Relaxed structures from a DFT study of one Ar atom in amorphous MgAl2O4

They can include metastable forms, forms that only their symmetry keeps from distorting, and reference structures, such as a clean host or a free molecule. Many lattices were held, and may come from another functional. Learned potentials proposed many of the starting structures, and made any amorphous part.

A cell of the film with one added Ar (30 Al, 1 Ar, 15 Mg and 60 O atoms), relaxed in r2SCAN+rVV10:
106
Lattice="10.2582 -0.2571 -0.1185 -0.2601 10.8753 0.1505 -0.1192 0.1544 10.2753" pbc="T T T"
O 5.247 2.916 0.182
O 7.578 4.291 0.223
O 8.2 1.341 0.254
Al 5.798 4.565 0.444
Al 7.188 -0.053 0.497
Mg 0.507 7.193 0.512
O 0.932 1.261 0.6
O 2.54 6.901 0.642
Mg 0.909 3.255 1.142
O 5.563 8.165 1.149
Al 3.792 10.582 1.125
O 3.241 1.249 1.21
Al 8.036 2.8 1.194
Mg 9.614 10.098 1.184
O 5.661 0.307 1.315
O 2.63 4.326 1.341
Al 5.168 2.01 1.655
O 3.106 9.152 1.73
O 0.212 8.688 1.761
O 7.757 9.808 1.786
O 5.443 5.392 1.914
O 9.513 3.183 2
O 10.002 5.91 1.998
Mg 3.802 7.338 2.137
O 6.745 2.598 2.344
Al 1.696 1.053 2.359
Al 6.697 8.626 2.435
O 7.703 7.195 2.729
Al 9.484 7.438 2.705
O 0.154 0.296 2.835
O 1.631 2.712 3.027
Al 3.087 3.741 2.958
Al 9.598 4.583 3.032
O 4.268 2.432 3.094
Al 6.689 5.726 3.083
Mg 1.778 9 3.221
O 2.639 0.011 3.517
O 7.895 4.565 3.568
O 2.766 7.289 3.863
Al 9.49 0.297 4.13
Al 7.252 2.825 4.119
O 6.145 9.025 4.088
Al 3.822 1.08 4.176
O 7.882 1.117 4.188
O 5.726 6.246 4.41
O -0.066 8.099 4.371
O 3.195 4.398 4.641
O 0.329 4.968 4.592
O 5.304 0.472 4.833
Mg 1.371 3.212 4.986
O 5.825 3.274 5.017
Mg 1.22 6.774 5.032
O 8.435 9.798 5.036
Al 6.712 10.548 5
Mg 3.898 6.221 5.149
O 0.222 1.53 5.343
Al 6.287 7.668 5.255
O 2.96 1.975 5.45
O 8.302 3.233 5.679
Al 4.271 3.253 5.833
Al 9.369 8.446 5.812
O 7.807 7.251 5.973
Mg 9.418 4.853 6.088
Mg 1.881 0.41 6.373
Al 9.41 2.058 6.367
Mg 6.691 4.31 6.397
O 4.94 7.632 6.362
Al 5.051 0.404 6.634
O 0.515 9.663 6.596
O 2.457 7.217 6.741
O -0.143 6.873 6.782
O 3.391 10.208 6.81
O 6.398 10.43 6.829
O 0.419 3.584 6.945
O 4.726 4.65 6.978
Al 3.619 8.528 7.105
O 4.673 1.999 7.24
O 8.799 0.947 7.528
O 8.021 5.122 7.644
O 8.693 8.786 7.631
Al 8.217 7.014 7.843
Al 1.141 7.056 7.944
Mg 4.991 6.373 7.989
Al 7.727 10.257 8.118
O 1.203 0.66 8.305
Ar 6.945 2.643 8.327
Al 0.084 9.88 8.358
Al 1.121 3.903 8.491
Mg 4.317 3.325 8.652
O 1.712 5.544 8.81
O 6.653 7.202 8.778
O 4.17 8.188 8.803
O 1.062 8.477 9.018
O 2.431 2.934 9.102
Mg 9.686 1.267 9.283
Al 8.704 4.847 9.294
O 9.368 6.457 9.287
O 6.459 10.054 9.442
O 9.961 3.524 9.468
O 9.137 10.186 9.533
O 4.459 5.339 9.576
Al 2.25 1.206 9.68
Al 5.744 8.422 9.661
O 3.146 10.703 9.732
Mg 2.706 8.793 10.022
Al 2.839 5.537 10.258

A cell of the film with one added Ar (30 Al, 1 Ar, 15 Mg and 60 O atoms), relaxed in r2SCAN+rVV10:
106
Lattice="10.2582 -0.2571 -0.1185 -0.2601 10.8753 0.1505 -0.1192 0.1544 10.2753" pbc="T T T"
O 7.681 4.215 0.11
O 8.184 1.341 0.192
O 5.335 2.86 0.167
Ar 8.269 7.467 0.22
Al 7.187 -0.064 0.445
Al 5.908 4.507 0.374
O 0.962 1.196 0.633
Mg 0.627 7.104 0.649
O 2.628 6.856 0.693
Mg 0.899 3.196 1.127
O 5.539 8.183 1.11
Al 8.046 2.771 1.164
Mg 9.653 10.101 1.193
Al 3.828 10.568 1.152
O 5.692 0.302 1.325
O 3.283 1.232 1.282
O 2.628 4.254 1.253
Al 5.207 2.011 1.678
O 0.248 8.686 1.819
O 3.072 9.196 1.807
O 7.768 9.839 1.776
O 5.608 5.269 1.869
O 9.513 3.195 1.995
O 9.993 5.936 2.075
Mg 3.8 7.408 2.239
Al 1.781 1.04 2.422
O 6.785 2.612 2.356
Al 6.671 8.668 2.425
Al 9.47 7.473 2.765
O 0.255 0.235 2.876
Al 3.088 3.743 2.869
O 7.688 7.262 2.852
O 4.302 2.474 3.136
O 1.649 2.714 3.059
Al 9.597 4.584 3.053
Al 6.678 5.769 3.129
Mg 1.708 9.083 3.293
O 2.688 0.095 3.707
O 7.917 4.621 3.659
O 2.587 7.376 3.871
O 6.097 9.172 4.042
Al 9.542 0.308 4.127
O 7.948 1.14 4.131
Al 7.292 2.865 4.124
O 5.452 6.559 4.082
Al 3.913 1.16 4.307
O -0.111 8.139 4.426
O 3.197 4.539 4.485
O 0.311 4.949 4.63
O 5.414 0.604 4.938
Mg 1.383 3.238 5.02
O 5.891 3.42 5.017
Mg 3.751 6.396 5.035
O 8.463 9.834 5.038
Al 6.768 10.593 4.982
Mg 1.107 6.807 5.118
Al 6.106 7.786 5.176
O 0.302 1.491 5.378
O 3.152 2.14 5.624
Al 4.272 3.576 5.582
O 8.309 3.089 5.726
O 7.633 7.27 5.82
Al 9.336 8.476 5.827
Mg 9.26 4.794 6.022
O 4.748 7.636 6.284
Mg 1.902 0.383 6.391
Al 9.483 1.998 6.421
O 0.503 9.654 6.629
Al 5.233 0.399 6.744
O 9.902 6.594 6.688
Mg 6.671 3.448 6.843
O 2.249 7.25 6.8
O 6.458 10.259 6.779
O 0.459 3.56 6.939
O 3.463 10.29 6.873
O 4.607 4.518 7.027
Al 3.461 8.547 7.126
O 5.477 1.944 7.526
Al 8.019 6.92 7.541
O 8.686 0.998 7.57
O 8.655 8.694 7.627
O 7.965 4.969 7.668
Mg 4.86 6.29 7.885
Al 0.928 6.907 8.098
Al 7.722 10.221 8.111
O 1.18 0.614 8.315
Al 0.082 9.816 8.387
Al 1.259 3.812 8.46
O 6.519 7.176 8.526
Mg 4.409 3.168 8.634
O 1.919 5.424 8.739
O 4.082 8.159 8.781
O 2.54 2.774 9.021
O 1.029 8.443 9.088
Al 8.852 4.68 9.206
O 9.872 6.072 9.235
Mg 9.678 1.253 9.277
O 6.438 10 9.412
O -0.184 3.593 9.54
O 9.12 10.173 9.511
O 4.562 5.327 9.574
Al 5.673 8.375 9.573
Al 2.24 1.135 9.69
O 3.148 10.666 9.772
Mg 2.688 8.762 10.071
Al 2.94 5.517 10.229

A cell of the film with one added Ar (30 Al, 1 Ar, 15 Mg and 60 O atoms), relaxed in r2SCAN+rVV10:
106
Lattice="10.2582 -0.2571 -0.1185 -0.2601 10.8753 0.1505 -0.1192 0.1544 10.2753" pbc="T T T"
O 5.289 2.799 0.142
O 7.587 4.178 0.138
O 8.215 1.301 0.211
Al 5.824 4.454 0.376
Al 7.14 -0.047 0.479
O 0.922 1.248 0.625
O 3.067 6.88 0.637
Ar 0.573 5.898 0.791
Al 8.008 2.748 1.169
Mg 0.874 3.232 1.151
O 2.675 4.206 1.192
O 5.485 8.311 1.17
Mg 9.612 10.22 1.249
Al 3.749 10.511 1.154
O 5.617 0.258 1.308
O 3.259 1.214 1.28
Al 5.138 1.972 1.649
O -0.17 8.611 1.568
O 7.746 9.871 1.803
O 5.512 5.203 1.874
O 2.866 9.247 1.877
O 9.465 3.218 1.992
O 6.743 2.499 2.341
Mg 3.755 7.485 2.282
Al 6.658 8.685 2.429
Al 1.828 1.052 2.455
O 7.6 7.21 2.71
Al 3.089 3.788 2.834
Al 9.363 7.552 2.781
O 0.348 0.157 2.913
O 9.979 5.991 2.913
O 1.649 2.729 3.036
O 4.276 2.496 3.108
Al 6.603 5.709 3.105
Al 9.475 4.426 3.245
Mg 1.705 9.164 3.521
O 7.771 4.51 3.67
O 2.724 0.172 3.817
O 2.582 7.401 3.891
Al 9.58 0.233 4.148
O 7.991 1.074 4.087
Al 7.215 2.762 4.128
O 6.155 9.126 4.075
O 5.474 6.492 4.175
Al 3.981 1.241 4.335
O -0.053 8.382 4.34
O 3.158 4.615 4.426
Mg 0.903 6.588 4.614
O 0.245 4.62 4.757
O 5.483 0.64 4.922
Mg 1.407 3.127 5.028
O 5.817 3.346 5.01
Al 6.798 10.564 4.996
O 8.474 9.808 5.114
Mg 3.712 6.511 5.169
Al 6.236 7.715 5.182
O 0.316 1.445 5.385
Al 4.226 3.697 5.529
O 3.173 2.208 5.635
O 8.249 2.989 5.734
Al 9.421 8.425 5.827
O 7.753 7.226 5.897
Mg 9.284 4.713 6.133
Mg 1.981 0.434 6.308
O 4.956 7.738 6.347
Al 9.467 1.945 6.417
O -0.096 6.795 6.613
O 0.59 9.685 6.556
Al 5.289 0.499 6.739
Mg 6.626 3.477 6.796
O 2.569 7.337 6.776
O 6.461 10.299 6.799
O 4.551 4.645 6.947
O 3.529 10.404 6.864
O 0.395 3.472 7.018
Al 3.68 8.684 7.138
O 8.748 0.905 7.595
O 5.486 2.013 7.561
O 7.837 4.89 7.588
O 8.718 8.71 7.63
Al 7.967 6.922 7.699
Al 1.194 7.022 7.805
Mg 4.868 6.367 7.913
Al 7.719 10.187 8.084
Al 0.178 9.942 8.249
O 1.203 0.695 8.265
Al 1.182 3.871 8.49
Mg 4.366 3.25 8.603
O 1.804 5.522 8.706
O 6.521 7.228 8.72
O 4.112 8.294 8.807
O 0.972 8.428 8.941
O 2.488 2.851 9.047
O 9.059 6.429 9.058
Al 8.649 4.738 9.178
Mg 9.683 1.261 9.276
O 9.974 3.482 9.43
O 6.515 9.999 9.444
O 4.544 5.213 9.471
O 9.256 10.054 9.542
Al 2.224 1.184 9.7
Al 5.641 8.43 9.669
O 3.022 10.624 9.793
Mg 9.544 8.047 9.942
Mg 2.553 8.695 10.105
Al 2.959 5.522 10.198

A cell of the film (30 Al, 15 Mg and 60 O atoms), relaxed in r2SCAN+rVV10:
105
Lattice="10.2582 -0.2571 -0.1185 -0.2601 10.8753 0.1505 -0.1192 0.1544 10.2753" pbc="T T T"
O 8.191 1.282 0.194
O 5.256 2.854 0.161
O 7.55 4.187 0.214
Al 5.779 4.509 0.402
Al 7.145 -0.081 0.468
O 0.94 1.26 0.634
O 2.791 6.948 0.658
Al 3.756 10.605 1.109
Al 7.96 2.709 1.174
Mg 0.839 3.267 1.151
O 2.553 4.304 1.229
O 5.551 8.214 1.157
O 5.631 0.291 1.275
O 3.275 1.281 1.3
Mg 9.621 10.204 1.301
Al 5.124 2.003 1.663
O 0.028 8.667 1.764
O 2.937 9.3 1.802
O 7.753 9.828 1.782
O 5.436 5.222 1.922
O 9.434 3.074 2.009
Mg 3.798 7.528 2.16
O 6.723 2.482 2.378
Al 6.727 8.602 2.425
Al 1.826 1.093 2.459
O -0.078 6.051 2.458
O 7.675 7.113 2.675
Al 9.45 7.333 2.706
Al 3.064 3.831 2.835
O 0.364 0.173 2.945
O 4.267 2.564 3.124
O 1.635 2.764 3.062
Al 9.494 4.412 3.102
Al 6.596 5.668 3.125
Mg 1.657 9.144 3.355
O 7.823 4.512 3.624
O 2.728 0.189 3.796
O 2.703 7.461 3.788
O 8.005 1.066 4.136
Mg 1.16 6.376 4.131
O 6.183 9.062 4.058
Al 9.597 0.232 4.181
Al 7.238 2.766 4.152
Al 3.973 1.27 4.324
O 5.546 6.433 4.264
O 3.11 4.687 4.444
O -0.059 7.968 4.371
O 0.211 4.734 4.674
O 5.482 0.641 4.885
O 5.84 3.398 5.013
O 8.513 9.725 5.02
Al 6.806 10.527 4.951
Mg 1.371 3.177 5.051
Mg 3.745 6.602 5.158
Al 6.282 7.693 5.234
O 0.307 1.471 5.414
Al 4.236 3.738 5.524
O 3.178 2.252 5.621
O 8.258 3.029 5.752
Al 9.428 8.322 5.796
O 7.784 7.2 5.941
Mg 9.277 4.788 6.12
Mg 1.971 0.4 6.278
O 4.962 7.749 6.361
Al 9.46 1.972 6.453
O 0.579 9.648 6.502
Al 5.295 0.507 6.708
O 6.468 10.293 6.749
Mg 6.637 3.522 6.834
O 9.977 6.577 6.821
O 2.558 7.337 6.767
O 3.538 10.4 6.861
O 0.391 3.533 7.004
O 4.594 4.623 6.991
Al 3.684 8.679 7.156
O 8.749 0.889 7.613
O 5.499 2.009 7.557
O 8.735 8.765 7.618
O 7.919 4.9 7.695
Al 8.176 6.913 7.777
Al 1.208 7.047 7.837
Mg 4.95 6.355 7.922
Al 7.693 10.175 8.046
O 1.167 0.691 8.23
Al 0.133 9.917 8.223
Al 1.145 3.91 8.51
Mg 4.354 3.249 8.607
O 6.603 7.204 8.694
O 1.731 5.56 8.765
O 4.162 8.291 8.827
O 1.046 8.481 8.921
O 2.461 2.879 9.028
Mg 9.677 1.191 9.309
Al 8.672 4.78 9.316
O 9.104 6.454 9.356
O 6.531 9.985 9.423
O 9.99 3.527 9.504
O 4.474 5.309 9.536
Al 2.189 1.211 9.647
O 9.343 9.99 9.626
Al 5.726 8.387 9.653
O 3.051 10.716 9.745
Mg 9.864 7.983 10.139
Mg 2.622 8.776 10.059
Al 2.85 5.598 10.228

A cell of the film with one added Ar (30 Al, 1 Ar, 15 Mg and 60 O atoms), relaxed in r2SCAN+rVV10:
106
Lattice="10.4466 0.2226 -0.0944 0.2246 10.2154 -0.1457 -0.094 -0.1439 10.696" pbc="T T T"
O 3.418 5.034 -0.097
O 5.985 5.298 0.102
O 1.635 8.661 0.132
Mg 2.769 6.957 0.199
O 10.414 0.917 0.296
Mg 2.426 0.128 0.534
O 9.95 6.005 0.453
Al 5.793 3.696 0.721
O 4.769 7.751 0.718
Al 3.18 3.433 0.841
Mg 0.458 4.223 1.046
O 7.542 7.518 1.054
Al 6.056 6.686 1.157
O 5.656 0.999 1.323
Mg 7.044 9.373 1.3
O 3.053 1.734 1.554
O 7.16 3.203 1.719
O 9.723 3.199 1.725
Al 9.023 6.872 1.657
Al 9.773 1.436 1.854
O 4.628 3.831 2.037
O 8.223 0.586 2.09
Mg 1.302 8.372 2.116
O 2.009 4.083 2.211
O 2.6 6.854 2.175
O 3.017 9.591 2.246
O 9.87 8.181 2.355
Al 4.189 0.545 2.522
Al 6.882 1.631 2.487
Mg 4.199 8.006 2.73
Al 8.457 3.877 2.82
O 8.614 5.637 2.89
O 5.778 6.393 2.914
O 5.621 9.432 2.875
Al 2.459 5.461 3.174
O 0.484 1.057 3.341
Mg 2.068 2.444 3.313
Al 5.201 4.752 3.395
O 6.276 1.48 4.116
O 8.737 2.663 4.088
O 6.767 4.427 4.088
Al 7.337 6.233 4.117
O 7.842 7.938 4.116
Al 9.539 8.563 4.092
Mg 2.272 10.036 4.086
O 3.515 1.233 4.163
O 0.881 8.757 4.168
O 3.788 5.102 4.322
O 1.184 5.872 4.276
Mg 6.919 9.645 4.418
Al 9.802 1.389 4.693
O 3.196 8.217 4.683
O 9.031 10.159 4.895
Al 1.533 7.418 5.124
O 1.804 3.285 5.151
Al 4.888 1.392 5.297
Mg 7.204 3.004 5.382
Al 1.099 4.81 5.716
O 10.131 7.725 5.711
O 5.41 9.948 5.757
O 9.863 4.983 5.992
O 7.501 6.059 5.965
Al 4.297 8.605 5.977
O 0.607 0.924 6.078
O 5.395 2.788 6.191
O 5.119 7.099 6.217
Mg 4.019 5.445 6.268
Al 1.709 2.225 6.561
O 2.096 6.277 6.555
Al 9.109 6.545 6.596
Mg 10.103 9.632 6.656
O 8.522 2.685 6.838
Al 6.57 6.997 7.17
O 3.176 8.906 7.297
O 3.166 1.6 7.359
O 7.962 8.069 7.438
Al 9.668 3.976 7.54
O 1.04 3.503 7.607
Mg 4.843 2.741 8.049
O 4.047 4.581 8.062
Al 2.099 7.323 8.113
O 0.757 8.464 8.089
O 9.283 5.708 8.225
Al 2.859 0.176 8.348
Al 8.187 1.774 8.329
O 8.913 0.159 8.486
Ar 6.988 4.313 8.511
O 6.503 1.589 8.812
O 5.962 6.782 8.778
Al 8.104 9.004 8.932
Mg 2.181 4.384 9.017
O 9.464 2.833 9.096
O 3.533 7.107 9.117
O 1.365 0.505 9.224
O 1.26 6.12 9.259
Al 4.619 5.651 9.421
Al 10.026 6.587 9.564
Mg 5.015 8.339 9.612
O 3.964 -0.009 9.736
Al 0.364 9.238 9.683
O 9.417 8.253 9.848
Al 0.399 1.82 9.918
O 6.72 9.481 9.936
Al 5.501 0.892 10.153
O 4.716 2.617 10.269
O 1.502 3.069 10.444

A cell of the film with one added Ar (30 Al, 1 Ar, 15 Mg and 60 O atoms), relaxed in r2SCAN+rVV10:
106
Lattice="10.4466 0.2226 -0.0944 0.2246 10.2154 -0.1457 -0.094 -0.1439 10.696" pbc="T T T"
O 10.31 0.88 0.228
O 5.793 5.328 0.224
Mg 2.76 6.934 0.209
O 1.654 8.634 0.181
Mg 2.778 10.259 0.366
O 10.021 6.058 0.452
O 4.813 7.867 0.746
Al 3.153 3.413 0.832
Al 5.745 3.686 0.772
O 7.554 7.502 1.046
Mg 0.442 4.215 1.051
Al 6.035 6.731 1.194
O 5.648 0.972 1.319
Mg 7.021 9.362 1.279
O 3.036 1.702 1.543
O 9.678 3.178 1.697
Al 9.044 6.878 1.658
Al 9.745 1.41 1.811
O 7.112 3.18 1.767
O 8.205 0.57 2.101
O 4.576 3.8 2.084
Mg 1.327 8.352 2.149
O 1.982 4.07 2.211
O 2.635 6.836 2.192
O 3.038 9.573 2.264
O 9.888 8.18 2.373
Al 4.195 0.536 2.538
Al 6.859 1.601 2.505
Al 8.432 3.862 2.837
Mg 4.214 8.007 2.774
O 8.611 5.625 2.863
O 5.761 6.42 2.943
O 5.641 9.447 2.915
Al 2.451 5.439 3.188
O 0.472 1.034 3.292
Mg 2.062 2.423 3.287
Al 5.18 4.764 3.399
O 6.279 1.488 4.142
O 8.743 2.681 4.131
O 6.761 4.436 4.05
Al 7.342 6.227 4.111
O 7.86 7.924 4.133
Al 9.554 8.557 4.106
Mg 2.306 10.017 4.085
O 3.512 1.225 4.166
O 0.903 8.762 4.195
O 3.783 5.111 4.344
O 1.193 5.875 4.298
Mg 6.944 9.644 4.446
Al 9.807 1.376 4.636
O 3.226 8.219 4.696
O 9.035 10.16 4.871
O 1.797 3.277 5.091
Al 1.555 7.411 5.143
Al 4.881 1.392 5.299
Mg 7.145 3.068 5.381
Al 1.106 4.793 5.746
O 10.139 7.75 5.732
O 5.418 9.958 5.784
O 9.849 5.021 5.941
O 7.487 6.014 5.949
Al 4.328 8.592 5.994
O 0.551 0.981 6.088
O 5.328 2.82 6.171
Mg 4.024 5.424 6.285
O 5.119 7.082 6.283
Al 1.708 2.255 6.526
O 2.123 6.299 6.564
Al 9.09 6.562 6.574
Mg 10.141 9.667 6.64
O 8.283 2.954 6.932
Al 6.576 6.877 7.209
O 3.193 8.897 7.303
O 3.129 1.608 7.367
O 7.933 7.995 7.443
O 1.079 3.639 7.48
Al 9.649 4.024 7.485
Mg 4.871 2.761 8.052
O 4.063 4.56 8.078
Al 2.137 7.35 8.11
O 0.789 8.509 8.103
O 9.288 5.721 8.205
Al 2.896 0.17 8.347
O 8.792 0.181 8.304
Al 8.165 1.832 8.28
O 6.014 6.606 8.817
O 6.5 1.718 8.858
O 9.665 2.695 8.868
Al 8.12 9.024 8.863
Mg 2.155 4.393 9.001
O 3.57 7.104 9.139
O 1.271 6.155 9.229
O 1.46 0.443 9.325
Al 4.604 5.601 9.447
Al 10.042 6.616 9.538
Mg 5.086 8.297 9.592
O 4.025 -0.031 9.706
Al 0.418 9.207 9.732
O 9.427 8.286 9.809
Al 0.454 1.756 9.917
O 6.751 9.498 9.89
Ar 7.838 4.226 9.954
Al 5.517 0.909 10.152
O 4.672 2.618 10.31
O 1.48 3.059 10.436
O 3.249 4.875 10.595

A cell of the film with one added Ar (30 Al, 1 Ar, 15 Mg and 60 O atoms), relaxed in r2SCAN+rVV10:
106
Lattice="10.4466 0.2226 -0.0944 0.2246 10.2154 -0.1457 -0.094 -0.1439 10.696" pbc="T T T"
O 3.419 5.078 -0.09
O 6.06 5.251 0.033
O 1.658 8.671 0.141
O 10.409 0.975 0.154
Mg 2.798 6.98 0.222
Mg 2.432 0.155 0.504
O 10.073 6.051 0.52
Al 5.771 3.677 0.672
O 4.853 7.75 0.709
Al 3.182 3.435 0.819
O 7.634 7.501 1.006
Mg 0.427 4.155 1.056
Al 6.148 6.666 1.072
Mg 7.068 9.353 1.24
O 5.6 1.06 1.269
O 3.047 1.729 1.532
Al 9.749 1.385 1.717
O 7.143 3.189 1.685
Al 9.108 6.921 1.689
O 9.693 3.166 1.835
O 8.188 0.611 2.006
O 4.637 3.874 2.017
Mg 1.358 8.416 2.143
O 2.562 6.852 2.179
O 3.052 9.598 2.225
O 1.999 4.009 2.264
O 9.891 8.298 2.331
Al 6.821 1.599 2.41
Al 4.184 0.549 2.502
Mg 4.294 8.024 2.749
Al 8.347 3.917 2.796
O 5.911 6.437 2.844
O 5.739 9.551 2.822
O 8.732 5.66 2.961
O 0.435 0.83 3.184
Mg 1.992 2.223 3.162
Al 2.419 5.453 3.156
Al 5.22 4.852 3.323
O 6.797 4.46 4.007
O 3.591 1.289 4.148
O 6.459 1.604 4.11
Al 7.367 6.303 4.128
O 7.894 7.99 4.105
Al 9.594 8.629 4.067
O 3.846 5.384 4.213
O 1.023 8.457 4.225
Mg 2.381 9.846 4.227
O 9.04 3.125 4.311
O 1.002 5.513 4.255
Mg 7.032 9.731 4.383
O 3.608 8.416 4.552
Al 10.057 1.454 4.659
Al 10.436 4.342 4.744
O 9.138 10.257 4.785
O 0.954 2.636 4.989
Al 1.211 7.034 5.244
Al 5.023 1.439 5.25
Mg 7.24 3.176 5.464
O 10.008 7.664 5.731
O 5.625 10.065 5.785
Ar 2.93 3.783 5.867
O 7.572 5.985 5.972
Al 4.482 8.732 5.966
O 0.701 0.535 6.113
O 5.478 2.799 6.208
O 5.311 7.224 6.21
O 9.998 4.976 6.267
Mg 4.012 5.817 6.269
O 2.255 6.59 6.538
Al 1.536 1.981 6.672
Al 9.118 6.506 6.743
Mg 10.087 9.618 6.665
O 8.389 2.861 7.015
Al 6.654 6.928 7.227
O 3.371 8.951 7.323
O 3.15 1.596 7.359
O 8.035 8.005 7.484
Al 9.584 3.991 7.775
O 0.836 2.997 7.946
Mg 4.867 2.822 8.038
O 4.131 4.664 8.057
Al 2.152 7.423 8.094
O 0.781 8.53 8.1
Al 2.926 0.185 8.36
O 8.798 0.233 8.386
Al 8.101 1.869 8.447
O 9.137 5.684 8.396
O 6.008 6.741 8.808
O 6.437 1.795 8.938
Al 8.132 9.04 8.918
Mg 2.197 4.403 9.008
O 1.231 6.12 9.132
O 3.546 7.13 9.145
O 1.425 0.508 9.21
O 9.296 2.897 9.325
Al 4.653 5.664 9.434
Al 10.047 6.62 9.609
Mg 5.031 8.35 9.573
Al 0.455 1.932 9.679
Al 0.418 9.28 9.702
O 3.965 -0.012 9.783
O 9.451 8.311 9.847
O 6.724 9.529 9.886
Al 5.44 0.937 10.155
O 4.57 2.649 10.284
O 1.509 3.103 10.472

A cell of the film with one added Ar (30 Al, 1 Ar, 15 Mg and 60 O atoms), relaxed in r2SCAN+rVV10:
106
Lattice="10.4466 0.2226 -0.0944 0.2246 10.2154 -0.1457 -0.094 -0.1439 10.696" pbc="T T T"
O 6.086 5.004 -0.098
O 3.334 5.032 0.022
Mg 2.618 6.894 0.118
O 1.681 8.698 0.064
O 0.111 0.724 0.331
O 4.752 7.359 0.416
O 9.634 5.784 0.471
O 7.661 7.439 0.618
Mg 2.423 0.125 0.692
Al 5.875 3.439 0.718
Al 6.255 6.515 0.768
Al 3.248 3.347 0.921
Mg 0.661 4.436 1.088
Mg 7.548 9.309 1.227
O 5.777 1.347 1.325
O 1.476 6.475 1.635
O 3.093 1.66 1.707
Al 8.91 6.78 1.684
Al 9.947 1.511 1.775
O 7.328 3.342 1.793
O 10.005 3.258 1.8
Mg 0.968 8.299 1.915
O 8.373 0.736 2.017
O 4.726 3.816 2.015
O 9.469 8.345 2.208
O 3.244 9.386 2.278
O 2.158 4.009 2.371
Mg 4.622 7.922 2.417
Al 4.329 0.553 2.545
Al 7.038 1.746 2.514
O 6.238 6.417 2.534
O 5.894 9.453 2.551
Al 8.708 3.894 2.77
Al 2.287 5.655 2.894
Al 5.197 5.079 3.096
O 8.765 5.629 3.064
O 3.866 6.243 3.235
O 0.545 0.984 3.338
Mg 2.111 2.39 3.425
O 0.862 8.515 3.892
Al 9.505 8.539 4.04
Mg 2.296 9.874 3.998
O 6.309 1.493 4.055
O 8.759 2.753 4.146
Al 7.367 6.188 4.149
O 3.581 1.157 4.207
O 6.474 4.603 4.199
O 7.832 7.896 4.185
O 1.333 5.859 4.332
Mg 7.006 9.659 4.267
Al 9.81 1.393 4.631
O 9.042 10.15 4.762
Al 1.457 7.436 5.211
Al 5.006 1.324 5.295
O 1.604 3.148 5.305
Ar 3.986 4.348 5.327
O 2.861 8.523 5.334
Mg 7.176 3.188 5.443
O 5.558 9.864 5.528
Al 1.139 4.79 5.692
O 10.117 7.767 5.724
O 7.593 5.979 5.973
O 0.462 0.852 6.116
O 5.181 7.14 6.057
Al 4.415 8.71 6.074
O 10.015 5.037 6.254
O 5.604 2.49 6.393
Mg 10.052 9.716 6.638
Al 1.574 2.087 6.732
O 1.985 6.198 6.664
Al 9.112 6.56 6.672
O 8.35 2.908 7.018
Al 6.583 6.898 7.1
Mg 3.978 6.097 7.182
O 3.142 1.593 7.414
O 7.904 8.018 7.48
Al 9.558 4.02 7.746
O 4.059 9.095 7.713
O 0.872 3.158 7.978
O 0.815 8.501 8.01
Mg 4.846 2.716 8.142
O 3.964 4.454 8.219
Al 1.698 7.049 8.225
O 8.986 5.707 8.32
O 8.782 0.237 8.387
Al 8.082 1.899 8.448
Al 2.978 0.227 8.511
O 5.712 6.545 8.57
O 3.286 6.915 8.936
Al 8.076 9.061 8.894
O 1.319 0.519 9.057
O 6.473 1.795 9.113
Mg 2.155 4.239 9.136
O 9.322 2.866 9.303
O 0.958 5.943 9.368
Mg 4.836 8.301 9.395
Al 4.562 5.466 9.603
Al 0.442 9.31 9.617
Al 9.706 6.523 9.693
Al 0.449 1.931 9.77
O 9.46 8.334 9.777
O 6.682 9.491 9.916
O 3.864 0.004 10.07
Al 5.438 0.87 10.266
O 4.492 2.584 10.318
O 1.551 3.011 10.581
